DFT results

Q: What does r²SCAN on HSE06 geometries give for the (Ti_Hf + F_O) complex in monoclinic hafnium oxide (charge 0, spin 1/2, on the O site with 3 Hf at a mean 2.08 Å, about C1 symmetry, nucleus: F with 2 Hf at 2.12 to 2.24 Å and 1 Ti at 2.21 Å, part of the defect, 2.21 Å from the atom with the most spin)?
A: The Voronoi atomic spin population ρ is 0.020 electrons.

Task: estimate the r²SCAN on HSE06 geometries result for the (Ga_Si + B_C) complex in 4H-silicon carbide (4H polytype, charge -1, spin 1/2, on the hexagonal site of Si and the quasi-cubic site of C, about Cs symmetry, nucleus: C with 4 Si at 1.88 to 1.90 Å, 2.99 Å from the atom with the most spin).
Answer: Voronoi atomic spin population ρ 0.036 electrons

Task: estimate the DD-PBE0 on HSE06 geometries result for the (Ni_i + Se_Si) complex in diamond cubic silicon [Fd-3m, #227] (charge +1, spin 1/2, about Cs symmetry, nucleus: Si with 3 Si at 2.33 to 2.35 Å and 1 Se at 2.46 Å, 4.14 Å from the atom with the most spin) (remark: probably depends on the cell's size).
Answer: Voronoi atomic spin population ρ 0.093 electrons